First-principles data

When an As dangling bond (backed by one Al, one Ga and one In) near the interface of Al2O3 on As-terminated In0.5Ga0.5As(001) (1.1 Å into the In0.5Ga0.5As from interface 1, the upper As-terminated (001) face of In0.5Ga0.5As against Al2O3, total charge 0, reaction: As-H + H′2 → As-H′ + HH′) is calculated with RPBE (remark: one path at one site in one model; an end point may not be fully relaxed; the path dips below its end; not checked against measurements), the final-state energy relative to the isolated neutral passivated site and gas-phase H2 is 0.90 eV.
When DB_In (back bonds to 2 P + 1 O) near the Al2O3/InP interface on the In-terminated (001) face of InP (0.4 Å into the InP from interface 2, the lower cation-terminated (001) face of InP against Al2O3, total charge 0, reaction: In-H + H′2 → In-H′ + HH′) is calculated with HISS (remark: one path at one site in one model; the products have a lower arrangement; not checked against measurements), the final-state energy relative to the isolated neutral passivated site and gas-phase H2 is 0.32 eV.